DFT (PBEsol) predicts that Sc3Cu2Zn (P4/mmm) (+0.5% uniaxial strain along [110]) has a density of states within about 0.2 eV of the Fermi level of 0.749 states/eV per atom, an energy relative to the unstrained cell of 0.242 meV/atom and a uniaxial stress, positive in tension of 0.588 GPa.

WC predicts that TiCu2Al (F-43m) has a density of states within about 0.2 eV of the Fermi level of 0.578 states/eV per atom and a mean Fermi velocity of 3.326 10⁵ m/s.

DFT (LDA) predicts that Co3Ni (Pm-3m) (at 4.5 GPa) has a density of states within about 0.2 eV of the Fermi level of 1.073 states/eV per atom, a mean Fermi velocity of 2.879 10⁵ m/s, a spin polarisation near the Fermi level of -65.19 % and a largest spin moment on one atom of 1.575 μB.

hybrid DFT (HSE06) gives Pd7In (I4/mmm) (uniaxial strain ε = +2% along [100]) a density of states within about 0.2 eV of the Fermi level of 0.756 states/eV per atom, an energy relative to the unstrained cell of 0.141 meV/atom and a uniaxial stress, positive in tension of 0.193 GPa.

DFT (LDA) predicts that CsCl-type CoSi (Pm-3m) (-0.75% biaxial strain in the (001) plane) has a density of states within about 0.2 eV of the Fermi level of 0.997 states/eV per atom, a mean Fermi velocity of 2.587 10⁵ m/s, a spin polarisation near the Fermi level of -31.99 % and a largest spin moment on one atom of 0.253 μB.

rSCAN predicts that Mg3Y3ZnSi2 (P-62m) has a density of states within about 0.2 eV of the Fermi level of 0.479 states/eV per atom.

rSCAN predicts that HfNbV2C4 (P2/m) (at the lattice parameters of HfNbTi2C4) has a density of states within about 0.2 eV of the Fermi level of 0.489 states/eV per atom.

HISS gives HfNi5 (Cmmm) a density of states within about 0.2 eV of the Fermi level of 0.309 states/eV per atom.